First-principles data

Compound	Symmetry	Functional	Result
Y2Mn2Ni15	R-3m	r2SCAN	states at the Fermi level per eV per atom of its element (Y 4d) 0.31; states at the Fermi level per eV per atom of its element (Mn 3d) 0.29; states at the Fermi level per eV per atom of its element (Ni 3d) 0.86
BaLaCu2Ge2	P-3m1	r2SCAN	states at the Fermi level per eV per atom of its element (Ba 5d) 0.20; states at the Fermi level per eV per atom of its element (La 5d) 0.35; states at the Fermi level per eV per atom of its element (La 4f) 0.072; states at the Fermi level per eV per atom of its element (Cu 3d) 0.14; states at the Fermi level per eV per atom of its element (Ge 4s) 0.010; states at the Fermi level per eV per atom of its element (Ge 4p) 0.67
Co5Ge3	C2/c	r2SCAN	states at the Fermi level per eV per atom of its element (Co 3d) 0.49; states at the Fermi level per eV per atom of its element (Ge 4s) 0.017; states at the Fermi level per eV per atom of its element (Ge 4p) 0.081
Ba2MnPt4Sn3	P-4m2	r2SCAN	states at the Fermi level per eV per atom of its element (Ba 5d) 0.50; states at the Fermi level per eV per atom of its element (Mn 3d) 0.15; states at the Fermi level per eV per atom of its element (Pt 5d) 0.27; states at the Fermi level per eV per atom of its element (Sn 5s) 0.033; states at the Fermi level per eV per atom of its element (Sn 5p) 0.64
Ag2AlCl6	C2/c	r²SCAN+rVV10	states at the Fermi level per eV per atom of its element (Ag 4d) 0.62; states at the Fermi level per eV per atom of its element (Al 3p) 0.007; states at the Fermi level per eV per atom of its element (Cl 3p) 0.29
YCo2Al3	P6/mmm	r2SCAN	states at the Fermi level per eV per atom of its element (Y 4d) 0.44; states at the Fermi level per eV per atom of its element (Co 3d) 0.78; states at the Fermi level per eV per atom of its element (Al 3p) 0.24
Y3Rh	Pnma	r2SCAN	states at the Fermi level per eV per atom of its element (Y 4d) 0.95; states at the Fermi level per eV per atom of its element (Rh 4d) 0.24
Sc2Ta3Ge4	P21/c	r2SCAN	states at the Fermi level per eV per atom of its element (Sc 3d) 0.48; states at the Fermi level per eV per atom of its element (Ta 5d) 0.63; states at the Fermi level per eV per atom of its element (Ge 4s) 0.006; states at the Fermi level per eV per atom of its element (Ge 4p) 0.10
Zr2Cu3Zn9	Cmcm	r2SCAN	states at the Fermi level per eV per atom of its element (Zr 4d) 1.54; states at the Fermi level per eV per atom of its element (Cu 3d) 0.091; states at the Fermi level per eV per atom of its element (Zn 3d) 0.014
FeCo3Pt4	Pmma	r2SCAN	states at the Fermi level per eV per atom of its element (Fe 3d) 0.24; states at the Fermi level per eV per atom of its element (Co 3d) 0.50; states at the Fermi level per eV per atom of its element (Pt 5d) 0.27
Ti3FeIr2Ga2Al	Amm2	r2SCAN	states at the Fermi level per eV per atom of its element (Ti 3d) 0.40; states at the Fermi level per eV per atom of its element (Fe 3d) 0.36; states at the Fermi level per eV per atom of its element (Ir 5d) 0.14; states at the Fermi level per eV per atom of its element (Ga 4s) 0.012; states at the Fermi level per eV per atom of its element (Ga 4p) 0.19; states at the Fermi level per eV per atom of its element (Al 3p) 0.21
Ba3CrS5	P63/mcm	r2SCAN	states at the Fermi level per eV per atom of its element (Ba 5d) 0.014; states at the Fermi level per eV per atom of its element (Cr 3d) 0.007; states at the Fermi level per eV per atom of its element (S 3p) 0.10